crystal	symmetry	case	experiment	functional	remark	surface energy per unit area [J m-2]
hexagonal Al<sub>9</sub>BaFe<sub>2</sub>	P6/mmm	(20-21) slab	-	r²SCAN	-	1.28
Th2Au3Al4Si2	Cmmm	(131) surface	-	r²SCAN	-	1.41
orthorhombic CsHgNdTe<sub>3</sub>	Cmcm	(0 1 0) slab	-	r2SCAN+rVV10	-	0.28
orthorhombic Co<sub>2</sub>CuGe<sub>2</sub>	Pnma	(2 1 0) slab	-	r²SCAN	-	1.23
Rb2AlH2F3	Cmmm	(021) surface	-	r²SCAN	-	0.30
triclinic Br<sub>2</sub>PdTe	P-1	(1 1 -1) slab	-	r2SCAN+rVV10	-	0.26
Ca3BiO6	R-3	(11-23) surface	-	r²SCAN	-	0.58
orthorhombic lead dioxide	Pnma	(0 0 1) slab	-	r²SCAN	-	0.59
orthorhombic Gd<sub>7</sub>Ni<sub>2</sub>Te<sub>2</sub>	Imm2	(0 1 0) slab	-	r²SCAN	-	0.79
Mg4ZrPd15	P4/mmm	(100) surface	-	r²SCAN	-	1.63
Ba2PdGa7	P-4m2	(112) surface	-	r²SCAN	-	0.78
tetragonal MgTb<sub>2</sub>	I4/mmm	(1 0 3) slab	-	r²SCAN	-	0.96
Zr8O3N	C2/m	(11-1) surface	-	r²SCAN	-	1.63
Sr2HfS4	Pbam	(111) surface	-	r²SCAN	-	0.50
hexagonal Al<sub>3</sub>Hf<sub>2</sub>Ru	P6<sub>3</sub>/mmc	(10-10) slab	-	r²SCAN	-	1.83
cubic calcium fluoride	-	(1 1 1) slab	surface energy 0.45 J/m² (fluorite, single crystal, (111) face, cleavage)	r²SCAN	-	0.49
orthorhombic CsPPbS<sub>4</sub>	Pnma	(2 0 1) slab	-	r2SCAN+rVV10	-	0.28
rhombohedral SiTeY<sub>2</sub>	R-3m	(10-14) slab	-	r²SCAN	-	0.68
La3CoZn	C2/m	(010) surface, no spin	-	r²SCAN	-	0.79
monoclinic Ag<sub>2</sub>HgSe<sub>2</sub>SiTe<sub>2</sub>	C2	(1 0 0) slab	-	r²SCAN	may be polar	0.50
tetragonal dysprosium niobate	-	(1 1 4) slab	-	r²SCAN	-	1.18
chalcopyrite BeP<sub>2</sub>Sn	-	(0 0 1) slab	-	r²SCAN	-	1.05
CsCl-type CaPd	Pm-3m	(2 1 1) slab	-	r²SCAN	-	0.80
RaTi2O5	C2	(001) surface	-	r²SCAN	-	0.87
GaSn2Bi	R3m	(01-15) surface	-	r2SCAN+rVV10	-	0.69
orthorhombic Pb<sub>2</sub>S<sub>4</sub>Zr	Pbam	(0 1 0) slab	-	r²SCAN	-	0.20
monoclinic Cu<sub>2</sub>HfNa<sub>2</sub>S<sub>4</sub>	C2/m	(4 0 -3) slab	-	r²SCAN	-	0.45
orthorhombic La2CoO4	Cmce	(110) surface	-	r²SCAN	-	1.01
triclinic Cl<sub>2</sub>PdTe	P-1	(1 1 -1) slab	-	r2SCAN+rVV10	-	0.26
cubic Fe<sub>3</sub>Zr	Pm-3m	(1 1 0) slab	-	r²SCAN	-	1.57
monoclinic cobalt thiocyanate	C2/m	(1 1 2) slab	-	r²SCAN	-	0.08
monoclinic Mg<sub>2</sub>NiO<sub>8</sub>Ta<sub>2</sub>	C2/c	(0 0 1) slab	-	r²SCAN	-	1.32